DFT results

* zinc-blende InP, hydrogen interstitial defect neighboring a silicon-on-indium substitution, charge +1, spin 1/2, about C3v symmetry, nucleus: H with 1 P at 1.58 Å and 1 Si at 1.75 Å, part of the defect, 1.58 Å from the atom with the most spin: hybrid DFT (HSE06) (remark: this charge is never the stable one) isotropic component of the ¹H hyperfine tensor -85.3 MHz, ¹H anisotropic hyperfine constant b (A∥ = a + 2b) 26.9 MHz, integrated spin magnetization in the atom's Voronoi volume 0.149 electrons, site-projected net spin of s character (PAW sphere) -0.021 electrons, site-projected net spin of p character (PAW sphere) 0.014 electrons
* Ga dangling bond (backed by three N) after Cl addition, near the interface of SiO₂ on the polar faces of Al₀.₂₅Ga₀.₇₅N, site in Al₀.₂₅Ga₀.₇₅N, distance to interface 1 = 0.6 Å, Al₀.₂₅Ga₀.₇₅N(0001) metal face next to SiO₂: hybrid DFT (HSE06) (remark: one site in one model; shallow levels aren't counted; a lower structure may be missing; the passivant doesn't stay bonded at the defect; the defect moves or rebonds away from this site) stable charge from the valence band maximum to the conduction band minimum of Al₀.₂₅Ga₀.₇₅N 0.00 e
* zinc-blende SiGe in F4̄3m, no. 216, rhenium-on-silicon substitution, an ordered alloy, charge 0, spin 1/2, about D2d symmetry, nucleus: Si with 4 Ge at 2.40 Å, 7.85 Å from the atom with the most spin, mean of 4 alike: hybrid DFT (HSE06) integrated spin magnetization in the atom's Voronoi volume -0.002 electrons, site-projected net spin of p character (PAW sphere) -0.001 electrons
* amorphous In-Ga-Zn oxide (In:Ga:Zn = 2:1:2), Zn atom (bonded to 4 O; 3.02 Å from the defect) at interstitial H (charge -1; as a hydroxyl; nearest metals Zn at 2.4 Å, In at 2.5 Å, Zn at 2.6 Å, Zn at 3.0 Å and In at 3.0 Å): DFT (r2SCAN) (remark: not checked against measurements; a learned potential made the glass; it may ionize in a larger cell; metals trap two of the electrons, and in HSE06 such forms are almost never as stable as charge +1; includes a lasting rearrangement of the glass; without the cell's charged background, about 0.2 eV higher per unit of positive charge; with the core hole its sign may differ) Zn 1s binding energy shift without final-state effects, relative to the Zn average in the defect-free film 0.00 eV, defect-induced initial-state shift in the Zn 1s binding energy of the same atom 0.12 eV